DFT results

| Compound | Symmetry | Functional | Result |
|---|---|---|---|
| NbB3 | C2/c | r²SCAN | mass density 6.01 g/cc; E_hull (compound itself excluded from the hull) 95 meV/atom; E_coh 6.74 eV per atom; density of states at the Fermi energy 0.22 per eV per atom |
| Heusler GaHfPd2 | - | r²SCAN | formation enthalpy -0.75 eV per atom |
| NaAsTe2 | C2/c | HSE06 | calculated minimum vertical gap between the valence and conduction bands 1.19 eV |
| La3MnFeSe7 | P63 | HSE06 | calculated minimum vertical gap between the valence and conduction bands 1.97 eV |